* CuHf2LiSe5 in Cmcm: GGA-PBE V/N 23.7 Å3/atom
* O3ScY in R3c: DFT-LDA V/N 12.3 Å3/atom
* Si3GeSn2 in Imm2: GGA-PBEsol V/N 24.9 Å3/atom
* CdMgO3Zn in P2_1/m: r²SCAN V/N 10.8 Å3/atom
* GaInN2 in Pmc2_1: GGA-PBEsol V/N 13.3 Å3/atom
* CoNiPt in Imm2: EAM (force field) V/N 12.0 Å3/atom
* Cr3Mo in Fm-3m: GGA-PBE V/N 12.7 Å3/atom
* HfTiO4 in I41md: MACE-MPA-0 (machine-learned potential) V/N 11.7 Å3/atom
* AuIn3Sn in Cm: GGA-PBEsol V/N 24.0 Å3/atom
* K2NiF4-type rubidium tetrachlorocadmate: GGA-PBEsol V/N 30.7 Å3/atom
* Hf2TaNbV8 in R3m: PET-MAD-S 1.6 (machine-learned potential) V/N 15.7 Å3/atom
* B6BaLi2S12Sr in P1: PBE+D3 V/N 21.3 Å3/atom